[r2SCAN meta-GGA] Lu3Sc3Ru2 in C2: Fermi velocity = 1.76 10⁵ m/s
[r2SCAN meta-GGA] Sc5Pt2 in C2/c: Fermi velocity = 1.46 10⁵ m/s
[r2SCAN meta-GGA] YScIr in Pnma: Fermi velocity = 2.16 10⁵ m/s
[r2SCAN meta-GGA] La4Pt2Au in C2/c: Fermi velocity = 2.23 10⁵ m/s
[r2SCAN meta-GGA] LaPtSi3 in I4mm: Fermi velocity = 7.51 10⁵ m/s
[r2SCAN meta-GGA] La3Ru in Pnma: Fermi velocity = 1.91 10⁵ m/s
[r2SCAN meta-GGA] TiIrGe in Pnma: Fermi velocity = 2.26 10⁵ m/s
[r2SCAN meta-GGA] LaPt in Cmcm: Fermi velocity = 6.05 10⁵ m/s
[r2SCAN meta-GGA] Sc3Ru in I-42m: Fermi velocity = 1.60 10⁵ m/s
[r2SCAN meta-GGA] Nb5Sb4 in I4/m: Fermi velocity = 3.49 10⁵ m/s
[r2SCAN meta-GGA] V3Sn in Cmcm: Fermi velocity = 2.57 10⁵ m/s
[r2SCAN meta-GGA] La8Pt3Au3 in R32: Fermi velocity = 1.93 10⁵ m/s